With r2SCAN, we obtain for Ag substituting for Ga in FeCo2Ga [Fm-3m] (1 in 8) a lattice constant a of 5.704 Å, a mean distance from the doped site to its 8 nearest neighbours of 2.510 Å and a change in volume per atom of 1.714 %.
With r2SCAN, we obtain for an I atom occupying a Te lattice site (ITe) in Y₄GeBi₂Te [P2/m, monoclinic] (1/4 substitution) a lattice constant a of 7.574 Å, a lattice constant b of 4.364 Å, a lattice constant c of 7.588 Å, a mean distance from the doped site to its 6 nearest neighbours of 3.198 Å and a change in volume per atom of 0.224 %.
With r2SCAN, we obtain for In₂GaAsSb₂ [I4̄m2, tetragonal] a lattice constant a of 4.432 Å and a lattice constant c of 18.83 Å.
With r2SCAN, we obtain for a Ta atom occupying an In lattice site (TaIn) in InGaZnO₄ [R3m, rhombohedral] (1/4 substitution) a lattice constant a of 3.330 Å, a lattice constant c of 25.87 Å, a mean distance from the doped site to its 6 nearest neighbours of 2.033 Å and a change in volume per atom of 1.594 %.
Calculations on a Ti atom occupying a Hf lattice site (TiHf) in HfFe₅ [F4̄3m, cubic] (1/4 substitution) with PBEsol yield a lattice constant a of 6.663 Å, a mean distance from the doped site to its 16 nearest neighbours of 2.769 Å and a change in volume per atom of -1.433 %.
With r2SCAN+D3(BJ), we obtain for TeAsI [C2/m, monoclinic] a lattice constant a of 13.78 Å, a lattice constant b of 4.059 Å and a lattice constant c of 9.112 Å.